Formula & Case & Functional & Remark & Result \\
\hline
aqueous oxidation of the Si-P bond of SiH2(OH)-PH2 (a cluster model of phosphorus-doped silicon) by peracetic acid with HF & multi-step oxidation pathway, 3 extra explicit waters, 1 mol L⁻¹ pre-associated etchant & LC-ωPBE-D3(BJ)/SMD//B3LYP-D4 & this method missed its lab check; the change with temperature is unreliable; a lower path may exist & decadic logarithm of the Eyring–Polanyi rate per bond in s⁻¹ at 80 °C with the pre-formed etchant complex at 1 mol dm⁻³ -3.5 \\
aqueous cleavage of the Si-H bond of SiH3-H by HF2⁻ with NH4⁺ & extra explicit H2O: 3, etchant: 1 mol/L, preassociated, mechanism: associative & ωB97M-V/C-PCM//B3LYP-D4 & this method missed its lab check; the change with temperature is unreliable & decadic logarithm of the Eyring–Polanyi rate per bond in s⁻¹ at 80 °C with the pre-formed etchant complex at 1 mol dm⁻³ 0.5 \\
Ge–F bond cleavage in Ge(OH)3-F by HF in aqueous solution & 3 extra explicit H2O, [etchant] = 1 M, associative pathway & DLPNO-CCSD(T)/CBS//B3LYP-D4 plus ωB97M-V/SMD solvation & this method missed its lab check; the change with temperature is unreliable & log10 of the pseudo-first-order Eyring rate constant per bond in s⁻¹ at 80 °C and 1 mol/L etchant 5.9 \\
the aqueous cleavage of the Ge-O bond of Ge(OH)3-OGe(OH)3 (a cluster model of GeO2) by acid hydrolysis with H3O⁺ & 1 further explicit water, etchant at 1 mol/L, associative path & LC-ωPBE-D3(BJ)/SMD//B3LYP-D4 & this method missed its lab check; the change with temperature is unreliable; with so few waters the barrier may be far off & log10 of the pseudo-first-order Eyring rate constant per bond in s⁻¹ at 80 °C and 1 mol/L etchant 3.3; log10 of the pseudo-first-order Eyring rate constant per bond in s⁻¹ at 160 °C and 1 mol/L etchant 3.4 \\
aqueous acid attack by H3O⁺ on cluster-modeled MoO3 (MoO2(OH)-OMoO2OH) with hydrolytic Mo-O bond rupture & 6 extra explicit H2O, [etchant] = 1 M, hydrolysis pathway & ωB97M-V/C-PCM//B3LYP-D4 & this method missed its lab check; the change with temperature is unreliable; the metal has fewer neighbors than in many solids, so may react far more easily than its film; the metal may hold too few waters; ωB97M-V's barriers on metals are below measured ones; forms with a further bridge, which can be much lower, were left out & log10 of the pseudo-first-order Eyring rate constant per bond in s⁻¹ at 80 °C and 1 mol/L etchant 5.9; log10 of the pseudo-first-order Eyring rate constant per bond in s⁻¹ at 160 °C and 1 mol/L etchant 7.2 \\
breaking of the Ge-Si bond in a cluster model of SiGe, Ge(SiH3)(OH)2-SiH3, on reaction with HF in the aqueous phase & 6 extra explicit H2O, [etchant] = 1 M, associative pathway & ωB97M-V/C-PCM//B3LYP-D4 & this method missed its lab check; the change with temperature is unreliable; ωB97M-V's barriers for Ge and SiGe are far above those from measured etch rates & log10 of the pseudo-first-order Eyring rate constant per bond in s⁻¹ at 80 °C and 1 mol/L etchant -10.8 \\
aqueous cleavage of the Ge-Ge bond of GeH2-Ge on an edge of a ten-atom cage cut from germanium and capped with H, as on a (100) face (a cluster model of germanium) by HF2⁻ & direct reaction in 1 M etchant without forming an adduct, 3 extra explicit solvent waters & r2SCAN-D4/SMD//B3LYP-D4 & this method missed its lab check; the change with temperature is unreliable; rough, as its top isn't a saddle; ωB97M-V's barriers for Ge and SiGe are far above those from measured etch rates & log10 of the pseudo-first-order Eyring rate constant per bond in s⁻¹ at 80 °C and 1 mol/L etchant -9.1 \\
the aqueous cleavage of the Si-O bond of Si(CH3)3-OSi(OH)3 (a cluster model of a silylated oxide or low-k film) by H3PO4 with H3O⁺ & 3 further explicit waters, etchant at 1 mol/L, its parts already together, direct path with no adduct & PBE0-D3(BJ)/SMD//B3LYP-D4 & this method missed its lab check; the change with temperature is unreliable & decadic logarithm of the Eyring–Polanyi rate per bond in s⁻¹ at 80 °C with the pre-formed etchant complex at 1 mol dm⁻³ -4.9; decadic logarithm of the Eyring–Polanyi rate per bond in s⁻¹ at 160 °C with the pre-formed etchant complex at 1 mol dm⁻³ -3.6 \\
Si-Si bond-breaking attack of OH⁻(aq) on the SiH2F-SiH3 cluster model of silicon & 3 extra explicit H2O, [etchant] = 1 M, associative pathway & PBE0-D3(BJ)/SMD//B3LYP-D4 & this method missed its lab check; the change with temperature is unreliable; rough, as its top isn't a saddle & log10 of the pseudo-first-order Eyring rate constant per bond in s⁻¹ at 80 °C and 1 mol/L etchant 6.7 \\
rupture of the silicon–oxygen bond of the low-k organosilicate model compound Si(CH3)F2-OSiH3 by H3PO4 in an aqueous medium & 3 extra explicit H2O, [etchant] = 1 M, associative pathway & PBE0-D3(BJ)/SMD//B3LYP-D4 & this method missed its lab check; the change with temperature is unreliable & log10 of the pseudo-first-order Eyring rate constant per bond in s⁻¹ at 80 °C and 1 mol/L etchant 1.8; log10 of the pseudo-first-order Eyring rate constant per bond in s⁻¹ at 160 °C and 1 mol/L etchant 1.8 \\
rupture of the Si–O linkage of Si(OSiH3)3-OSiH3 (a molecular model of SiO2) in water on attack by HO2⁻ (whose O–O linkage stays intact) & 3 extra explicit H2O, [etchant] = 1 M, associative pathway & LC-ωPBE-D3(BJ)/SMD//B3LYP-D4 & this method missed its lab check; the change with temperature is unreliable & log10 of the pseudo-first-order Eyring rate constant per bond in s⁻¹ at 80 °C and 1 mol/L etchant 1.8 \\
rupture of the Si–N linkage of Si(NH2)2(OH)–NHSiH3 (a molecular model of silicon nitride) on reaction with the F⁻ ion in water & 1 additional explicit water molecule(s), etchant 1 mol/L, associative pathway & LC-ωPBE-D3(BJ)/SMD//B3LYP-D4 & this method missed its lab check; the change with temperature is unreliable; with so few waters the barrier may be far off; ωB97M-V's Si-N barriers are far below those from measured etch rates & log10 of the pseudo-first-order Eyring rate constant per bond in s⁻¹ at 80 °C and 1 mol/L etchant 3.7 \\
SiH(SiH3)F-SiH3 + H2O2 + F⁻ in water, oxidation at the Si-Si bond (cluster model of silicon) & multi-step oxidation pathway, 3 extra explicit waters, 1 mol L⁻¹ pre-associated etchant & PBE0-D3(BJ)/SMD//B3LYP-D4 & this method missed its lab check; the change with temperature is unreliable & decadic logarithm of the Eyring–Polanyi rate per bond in s⁻¹ at 80 °C with the pre-formed etchant complex at 1 mol dm⁻³ 5.7 \\
the aqueous oxidation of the Ge-Si bond of Ge(SiH3)(OH)F-SiH3 (a cluster model of SiGe) by HO2⁻ & 3 further explicit waters, etchant at 1 mol/L, multistep oxidation & PBE0-D3(BJ)/SMD//B3LYP-D4 & this method missed its lab check; the change with temperature is unreliable; ωB97M-V's barriers for Ge and SiGe are far above those from measured etch rates & log10 of the pseudo-first-order Eyring rate constant per bond in s⁻¹ at 80 °C and 1 mol/L etchant 7.2 \\
H2O2/HF oxidation of the Si-Si bond in SiH(OSiH3)2-SiH3, a cluster model of the native oxide on silicon, in water & microsolvated by 3 additional waters, 1 M etchant with its components preassociated, oxidation in a single step & LC-ωPBE-D3(BJ)/SMD//B3LYP-D4 & this method missed its lab check; the change with temperature is unreliable & decadic logarithm of the Eyring–Polanyi rate per bond in s⁻¹ at 80 °C with the pre-formed etchant complex at 1 mol dm⁻³ -7.6 \\
bond-cleaving attack of water, assisted by NH3, on the Si–O bond of the SiON cluster model Si(NH2)(OH)2-OSiH3 in the aqueous phase & 3 extra explicit H2O, [etchant] = 1 M, associative pathway & LC-ωPBE-D3(BJ)/SMD//B3LYP-D4 & this method missed its lab check; the change with temperature is unreliable; probably overstates the barrier, as another protonated group would leave first & log10 of the pseudo-first-order Eyring rate constant per bond in s⁻¹ at 80 °C and 1 mol/L etchant 3.0 \\
the aqueous cleavage of the Si-O bond of SiF3-OSi(OH)3 (a cluster model of SiO2) by H3PO4 with H3O⁺ & 3 further explicit waters, etchant at 1 mol/L, its parts already together, associative path & r2SCAN-D4/SMD//B3LYP-D4 & this method missed its lab check; the change with temperature is unreliable & decadic logarithm of the Eyring–Polanyi rate per bond in s⁻¹ at 80 °C with the pre-formed etchant complex at 1 mol dm⁻³ 2.7; decadic logarithm of the Eyring–Polanyi rate per bond in s⁻¹ at 160 °C with the pre-formed etchant complex at 1 mol dm⁻³ 2.3 \\
Ge–Si bond oxidation in Ge(SiH3)2(OH)-SiH3 (SiGe cluster model) by aqueous H2O2 & stepwise oxidation mechanism, 3 additional explicit waters, etchant concentration 1 mol/L & LC-ωPBE-D3(BJ)/SMD//B3LYP-D4 & this method missed its lab check; the change with temperature is unreliable; ωB97M-V's barriers for Ge and SiGe are far above those from measured etch rates & log10 of the pseudo-first-order Eyring rate constant per bond in s⁻¹ at 80 °C and 1 mol/L etchant -6.3 \\
the aqueous cleavage of the Ge-H bond of GeH2(GeH3)-H (a cluster model of germanium) by water (helped by NH3) & 3 further explicit waters, etchant at 1 mol/L, direct path with no adduct & ωB97M-V/C-PCM//B3LYP-D4 & this method missed its lab check; the change with temperature is unreliable; ωB97M-V's barriers for Ge and SiGe are far above those from measured etch rates & log10 of the pseudo-first-order Eyring rate constant per bond in s⁻¹ at 80 °C and 1 mol/L etchant -12.1 \\